First-principles data

compound	system	theory	remark	result
β-Si3N4(0001) with 6.0 OH and 6.0 NH per nm²	reaction O-H* + Hf(MeCp)2Me2 → O-Hf(MeCp)2Me* + CH4 (Hf(MeCp)2Me2 = dimethylbis(methylcyclopentadienyl)hafnium), 1.50 nm² cell, gas at 10 Pa	transition-state theory on r2SCAN+rVV10	this method missed its lab check on sticking probabilities; the slab has a lower form	Arrhenius activation energy of the surface reaction starting from the adsorbed state at 250 °C 0.44 eV; log₁₀ of the Arrhenius prefactor for the surface reaction starting from the adsorbed state, in s⁻¹, at 250 °C 12.4; log10 of the rate constant from the adsorbed state in s⁻¹ at 250 °C 8.2; log10 k$_{r}$ (reverse reaction, k$_{r}$ in s⁻¹) at 250 °C -10.2; log10 γ (γ = reaction probability per collision) at 250 °C -3.2
clean Cu(111)	reaction Ru(dmbd)(CO)3 → Ru(dmbd)(CO)2* + CO* (Ru(dmbd)(CO)3 = tricarbonyl(2,3-dimethylbutadiene)ruthenium) at a full inhibitor layer of 3-hexyne (bound by hexyne → C6H9* + ½ H2; 2.7 per nm²), less one molecule per cell,, 1.48 nm² cell, gas at 10 Pa	transition-state theory on optB88-vdW//r2SCAN+rVV10	not checked against measurements; from a constrained structure, not a true saddle; the inhibitors move aside, over an unknown barrier; the top may be a constrained point on the way into the layer; with estimated vibrations	Arrhenius activation energy of the surface reaction starting from the adsorbed state at 250 °C 1.32 eV; log10 of the rate constant from the adsorbed state in s⁻¹ at 250 °C -0.6; log10 k$_{r}$ (reverse reaction, k$_{r}$ in s⁻¹) at 250 °C 8.1; lg(r$_{f}$ / s⁻¹) per site, reverse reaction excluded, T = 250 °C -6.2
amorphous HfO2 with 6.7 OH per nm²	reaction O-H* + Ru(EtCp)2 → O-Ru(EtCp)* + EtCpH (Ru(EtCp)2 = bis(ethylcyclopentadienyl)ruthenium) at a full inhibitor layer of (dimethylamino)trimethylsilane (bound by SiMe3(NMe2) + H* → SiC3H9* + C2H7N; 2.5 per nm²), less one molecule per cell,, 1.19 nm² cell, gas at 10 Pa	transition-state theory on r2SCAN+rVV10	not checked against measurements; from a constrained structure, not a true saddle; one patch of a glass that a learned potential made; with estimated vibrations	Arrhenius activation energy of the surface reaction starting from the adsorbed state at 250 °C 2.36 eV; log₁₀ of the Arrhenius prefactor for the surface reaction starting from the adsorbed state, in s⁻¹, at 250 °C 12.5; log10 of the rate constant from the adsorbed state in s⁻¹ at 250 °C -10.2; log10 k$_{r}$ (reverse reaction, k$_{r}$ in s⁻¹) at 250 °C 8.3; log10 γ (γ = reaction probability per collision) at 250 °C -19.4
amorphous SiO2 with 4.1 OH per nm²	reaction O-H* + Ru(EtCp)2 → O-Ru(EtCp)* + EtCpH (Ru(EtCp)2 = bis(ethylcyclopentadienyl)ruthenium) at a full inhibitor layer of pivalic acid (bound by tBuCOOH + OH* → C5H9O2* + H2O; 2.8 per nm²), 1.45 nm² cell, gas at 10 Pa	transition-state theory on r2SCAN+rVV10	not checked against measurements; one patch of a glass that a learned potential made; the slab has a lower form; with estimated vibrations	Arrhenius activation energy of the surface reaction starting from the adsorbed state at 250 °C 3.34 eV; log₁₀ of the Arrhenius prefactor for the surface reaction starting from the adsorbed state, in s⁻¹, at 250 °C 11.1; log10 of the rate constant from the adsorbed state in s⁻¹ at 250 °C -21.1; log10 k$_{r}$ (reverse reaction, k$_{r}$ in s⁻¹) at 250 °C 6.4; log10 γ (γ = reaction probability per collision) at 250 °C -34.0
a-Al$_{2}$O$_{3}$ (7.2 OH/nm²)	reaction O-H* + GeCl4 → O-GeCl3* + HCl, 1.11 nm² cell, gas at 10 Pa	transition-state theory on ωB97M-V//r2SCAN+rVV10	r2SCAN+rVV10 missed its lab check on sticking probabilities; includes a surface proton's move; one patch of a glass that a learned potential made; the slab has a lower form	Arrhenius activation energy of the surface reaction starting from the adsorbed state at 250 °C 0.28 eV; log10 of the rate constant from the adsorbed state in s⁻¹ at 250 °C 9.8
bare W(110)	reaction Mo(PhEt)2 → C16H19Mo* + H* (by C-H scission; Mo(PhEt)2 = bis(ethylbenzene)molybdenum) at a full inhibitor layer of acetylacetone (enol) (bound by Hacac → C5H7O2* + ½ H2; 2.7 per nm²), 1.48 nm² cell, gas at 10 Pa	transition-state theory on r2SCAN+rVV10	not checked against measurements; an unconfirmed saddle; with estimated vibrations	Arrhenius activation energy of the surface reaction starting from the adsorbed state at 250 °C 1.41 eV; log₁₀ of the Arrhenius prefactor for the surface reaction starting from the adsorbed state, in s⁻¹, at 250 °C 11.6; log10 of the rate constant from the adsorbed state in s⁻¹ at 250 °C -2.0; log10 k$_{r}$ (reverse reaction, k$_{r}$ in s⁻¹) at 250 °C 9.2; log10 γ (γ = reaction probability per collision) at 250 °C -14.2
bare Ru(0001)	reaction CoCp(CO)2 → Co(C5H5)(CO)* + CO* (CoCp(CO)2 = dicarbonyl(cyclopentadienyl)cobalt) at a full inhibitor layer of aniline (bound by aniline → C6H6N* + ½ H2; 1.9 per nm²), less one molecule per cell,, 1.57 nm² cell, gas at 10 Pa	transition-state theory on r2SCAN+rVV10	not checked against measurements; with estimated vibrations	Arrhenius activation energy of the surface reaction starting from the adsorbed state at 250 °C 0.63 eV; log₁₀ of the Arrhenius prefactor for the surface reaction starting from the adsorbed state, in s⁻¹, at 250 °C 13.1; log10 of the rate constant from the adsorbed state in s⁻¹ at 250 °C 7.0; log10 k$_{r}$ (reverse reaction, k$_{r}$ in s⁻¹) at 250 °C 3.9; lg(r$_{f}$ / s⁻¹) per site, reverse reaction excluded, T = 250 °C 4.2
TiN(100) (clean surface)	reaction Ru(tmm)(CO)3 → Ru(tmm)(CO)2* + CO* (Ru(tmm)(CO)3 = tricarbonyl(trimethylenemethane)ruthenium) at a full inhibitor layer of acetic acid (bound by AcOH → C2H3O2* + ½ H2; 5.6 per nm²), 1.78 nm² cell, gas at 10 Pa	transition-state theory on r2SCAN+rVV10	not checked against measurements; from a constrained structure, not a true saddle; its electronic state is in doubt; with estimated vibrations	Arrhenius activation energy of the surface reaction starting from the adsorbed state at 250 °C 3.24 eV; log₁₀ of the Arrhenius prefactor for the surface reaction starting from the adsorbed state, in s⁻¹, at 250 °C 11.3; log10 of the rate constant from the adsorbed state in s⁻¹ at 250 °C -19.9; log10 γ (γ = reaction probability per collision) at 250 °C -33.9
clean Mo(110)	reaction MoOCl4 → MoOCl4* (between the inhibitors) at a full inhibitor layer of butanal (bound by butanal → C4H7O* + ½ H2; 5.9 per nm²), less one molecule per cell,, 1.54 nm² cell, gas at 10 Pa	transition-state theory on optB88-vdW//r2SCAN+rVV10	not checked against measurements; from a constrained structure, not a true saddle; the adsorbed precursor is ionized, so this holds only at about one per cell; the top may be a constrained point on the way into the layer; with estimated vibrations	Arrhenius activation energy of the surface reaction starting from the adsorbed state at 400 °C 0.78 eV; log10 of the rate constant from the adsorbed state in s⁻¹ at 400 °C 6.8; lg(r$_{f}$ / s⁻¹) per site, reverse reaction excluded, T = 400 °C 4.1